Calculated properties

Compound & Symmetry & Case & Theory & Result \\
\hline
BaCu2O2F2 & I41 & - & DFT-r2SCAN & transport spin polarization for the optimal current direction 0.0 %; maximum altermagnetic spin splitting 0.00 eV; mean altermagnetic spin-splitting energy ⟨ΔE⟩ 0.000 eV; energy gain of the most stable altermagnetic configuration over the lowest non-altermagnetic one -1.5 meV per magnetic atom \\
Cl$_{7}$Cs$_{3}$Sr$_{2}$ & I4/mmm & - & DFT-HSE06 & theoretical E$_{g}$^dir 6.28 eV; crystallographic density D$_{x}$ 2.94 g/cm³; E$_{compound}$ − E$_{competing}$ phases 11 meV per atom \\
AlGe$_{3}$MoRe & P4/nmm & - & DFT-PBE & formation energy per atom -0.16 eV/atom \\
Cs3AlCl6 & Fm-3m & - & r2SCAN+rVV10 & crystallographic density D$_{x}$ 3.19 g/cm³; E$_{compound}$ − E$_{competing}$ phases 52 meV per atom; atomisation energy per atom 3.57 eV/atom \\
LuO$_{8}$TaVY & I$\bar{4}$ & - & DFT-r2SCAN & E$_{compound}$ − E$_{competing}$ phases 29 meV per atom \\
CrTe$_{4}$Zn$_{3}$ & I2$_{1}$3 & - & DFT-r2SCAN & largest atom-resolved magnetic moment 3.68 Bohr magnetons; magnetisation μ$_{0M}$ 0.20 T; magnitude of the spin polarization at the Fermi level 100 %; energy gain of the FM state over the most stable alternative spin configuration 57 meV per magnetic atom \\
CuTi$_{2}$Zn & Fm$\bar{3}$m & - & DFT-r2SCAN & largest atom-resolved magnetic moment 0.59 Bohr magnetons; magnetisation μ$_{0M}$ 0.31 T; magnitude of the spin polarization at the Fermi level 15 %; energy gain of the FM state over the most stable alternative spin configuration 7 meV per magnetic atom \\
F$_{6}$HgTl$_{2}$Zn & R$\bar{3}$ & - & an optimally tuned hybrid with spin-orbit coupling & theoretical bandgap energy 6.40 eV \\
Ge$_{2}$O$_{6}$Th & C2/m & - & r2SCAN+rVV10 & crystallographic density D$_{x}$ 7.12 g/cm³; E$_{compound}$ − E$_{competing}$ phases 70 meV per atom; atomisation energy per atom 6.13 eV/atom \\
L10 IrTa & - & - & DFT-r2SCAN & formation energy per atom -0.65 eV/atom \\
Ba$_{2}$Cu$_{2}$NiS$_{4}$ & Fddd & - & r2SCAN+rVV10 & crystallographic density D$_{x}$ 5.13 g/cm³; E$_{compound}$ − E$_{competing}$ phases 276 meV per atom; atomisation energy per atom 4.34 eV/atom; electronic DOS g(E$_{F}$) 0.55 per eV per atom \\
AlF$_{6}$Lu & R$\bar{3}$ & - & DFT-r2SCAN & formation energy per atom -4.10 eV/atom \\
BiKLi$_{2}$ & Pmmn & - & DFT-HSE06 & theoretical E$_{g}$^dir 0.83 eV \\
NbO$_{4}$Ru & Pc & - & DFT-r2SCAN & largest atom-resolved magnetic moment 0.50 Bohr magnetons; magnetisation μ$_{0M}$ 0.00 T; energy gain of the FM state over the most stable alternative spin configuration -13.9 meV per magnetic atom \\
Cs$_{2}$HfTe$_{3}$ & Cmcm & non-spin-polarized & DFT-PBE & crystallographic density D$_{x}$ 4.91 g/cm³; atomisation energy per atom 3.55 eV/atom \\
FMnO$_{3}$Ta & P4$_{1}$ & element: Mn & PBEsol+U+V (U and V by linear response) & maximum local magnetic moment (PBEsol+U+V) 4.13 Bohr magnetons \\